Calculated properties

At the PBEsol level, Cu1 F3 Fr1 (space group I4/mcm, tetragonal) shows a volume of 17.2 Å³ per atom.

At the PBEsol level, the Mo5 Nb4 W1 (110) surface (space group P4/mmm, tetragonal) (9.0 Å slab) shows a WF of 4.52 eV.

At the EAM (force field) level, FePt4 (space group I4/m) shows a shear modulus (VRH average) of 74.38 GPa, a Young's modulus E in the Hill approximation of 205.1 GPa, a C11 of 362.6 GPa, a C12 of 231.1 GPa, a C13 of 249.9 GPa and a C33 of 356.1 GPa.

According to r²SCAN, Ba3 Cu2 Pd2 (space group C2/m, monoclinic) has an E_f of -0.32 eV atom⁻¹.